Simulation summary

HSE gives monoclinic Zn3PbTeSSe2 [#8] a theoretical bandgap of 1.85 eV.